Computed values

Crystal & Symmetry & Case & Functional & Remark & Defect formation energy [eV] \\
\hline
Ti3NbGe5Si3 & P2 & neutral Ti vacancy (next to 5 Ge, 2 Nb, 5 Si and 2 Ti), 36-atom cell, from the pure elements & DFT-PBEsol & - & 3.80 \\
MoMg3O6 & R3 & neutral Mg-on-Mo antisite defect, 70 atoms per supercell, pure elements as reference & OFR2 & doubtful: it includes the strain energy of another functional's geometry & 7.76 \\
La4PoTe3 & Pm-3m & neutral La vacancy (next to 6 Te), 32 atoms per supercell, pure elements as reference & hybrid DFT (HSE06) & doubtful: it includes the strain energy of another functional's geometry & 1.61 \\
In3PSb2 & P-3m1 & neutral Sb-on-P antisite, 24-atom cell, from the pure elements & DFT-PBEsol & - & 0.35 \\
CoAuS2 & P2/c & neutral S-on-Au antisite defect, 32 atoms per supercell, pure elements as reference & hybrid DFT (HSE06) & doubtful: it includes the strain energy of another functional's geometry & 1.34 \\
Mo5V5Nb2 & C2/m & neutral Mo-on-Nb antisite defect, 36 atoms per supercell, pure elements as reference & DFT-PBEsol & - & -0.24 \\
Al7Ga5 & C2/m & neutral Al vacancy (next to 6 Al and 6 Ga), supercell size: 36 atoms, chemical potential limit: Al-rich & DFT-PBEsol & - & 0.37 \\
AgCsC2 & P42/mmc & neutral H interstitial, 32 atoms per supercell, pure elements as reference & r2SCAN+rVV10 & - & 1.08 \\
Al6Zn2Sr & P4/mmm & neutral Sr-on-Al antisite defect (site 1 of 3), 36 atoms per supercell, pure elements as reference & r2SCAN+SOC & - & 1.15 \\
Al3Ni4Hf & R-3m & neutral Ni vacancy (next to 5 Al, 3 Hf and 6 Ni), 32 atoms per supercell, pure elements as reference & hybrid DFT (HSE06) & doubtful: it includes the strain energy of another functional's geometry & 0.99 \\
AlCoFe4 & P4/mmm & neutral Fe vacancy (14-fold site), 24 atoms per supercell, pure elements as reference & r2SCAN+rVV10 & - & 1.22 \\
BiCuBa & P63/mmc & neutral Ba vacancy, 24 atoms per supercell, pure elements as reference & r2SCAN+SOC & - & 3.49 \\
NaCs2AsBr6 & Fm-3m & neutral Br self-interstitial, 30 atoms per supercell, pure elements as reference & DFT-PBEsol & - & 0.98 \\
Hf3Rh4In & R-3m & neutral Hf-on-Rh antisite (8-fold site), 32-atom cell, from the pure elements & AM05 & doubtful: it includes the strain energy of another functional's geometry & 2.38 \\
TaHf5C2 & P3m1 & neutral O interstitial, 32 atoms per supercell, pure elements as reference & r2SCAN+D3(BJ)-ATM & - & -6.31 \\
Pd3MgCa2Sb4 & P-4m2 & neutral Sb self-interstitial, 30 atoms per supercell, pure elements as reference & GAM & doubtful: it includes the strain energy of another functional's geometry & 2.00 \\
InLa4Ge & P21/m & neutral La vacancy (next to 2 Ge and 1 In), 24 atoms per supercell, pure elements as reference & hybrid DFT (HSE06) & doubtful: it includes the strain energy of another functional's geometry & 0.67 \\
Cu2Mg & P63/mmc & neutral Cu vacancy (site 1 of 2), supercell size: 36 atoms, chemical potential limit: Cu-rich & hybrid DFT (HSE06) & doubtful: it includes the strain energy of another functional's geometry & 0.80 \\
Al7Ni4Co3 & Pm & neutral Al vacancy (site 1 of 7), 28 atoms per supercell, pure elements as reference & MS-B86bl & doubtful: it includes the strain energy of another functional's geometry & 3.04 \\
ordered HgSn0.5Ge0.5As2 & I-4 & neutral Hg-on-As antisite defect, 32 atoms per supercell, pure elements as reference & PET-OMAD-S (machine-learned potential) & - & 0.79 \\
RuMgAs & P-62m & neutral As vacancy (next to 3 Mg and 6 Ru), 54 atoms per supercell, pure elements as reference & DFT (r2SCAN) & - & 2.99 \\
In6ZnY & P4/mmm & neutral Zn-on-Y antisite defect, 32 atoms per supercell, pure elements as reference & DFT (r2SCAN) & - & 2.57 \\
Sn3GaCu4Sr2 & P-4m2 & neutral Ga-on-Sn antisite defect (4-fold site), 30 atoms per supercell, pure elements as reference & TM & doubtful: it includes the strain energy of another functional's geometry & 0.35 \\
AlGaInSb3 & P3m1 & neutral In vacancy (site 2 of 2), 36 atoms per supercell, pure elements as reference & SevenNet-0 (machine-learned potential) & - & 1.11 \\
HfTiGe & P31m & neutral Ge vacancy (next to 3 Hf and 6 Ti), 27-atom cell, from the pure elements & rev-vdW-DF2 & doubtful: it includes the strain energy of another functional's geometry & 3.33 \\
ZnCu4Zr & F-43m & neutral Zr-on-Cu antisite defect, 24 atoms per supercell, pure elements as reference & r2SCAN+rVV10 & - & 2.38 \\
BaMgZn2Ga2 & P-3m1 & neutral Ga vacancy, 24-atom cell, from the pure elements & DFT (r2SCAN) & doubtful & 1.15 \\
Mo3W4Ta & Pmmm & neutral W vacancy (next to 4 Mo and 4 Ta), 32 atoms per supercell, pure elements as reference & PET-MAD-S 1.6 (machine-learned potential) & - & 2.55 \\
InGa3N4 & Pmm2 & neutral Ga vacancy (site 1 of 2), 32-atom cell, from the pure elements & DFT (r2SCAN) & - & 7.36 \\
SnZrTe4 & Imma & neutral Te vacancy (next to 2 Sn and 1 Zr), 24 atoms per supercell, pure elements as reference & SevenNet-0 (machine-learned potential) & - & 0.61 \\
Al3Ga4P4As3 & R3m & neutral As-on-Ga antisite defect (site 3 of 4), 42 atoms per supercell, pure elements as reference & PET-OMat-S (machine-learned potential) & - & 2.17 \\
half-Heusler RhHfAs & F-43m & neutral Rh self-interstitial, 24 atoms per supercell, pure elements as reference & DFT (LDA) & doubtful: it includes the strain energy of another functional's geometry & 1.63 \\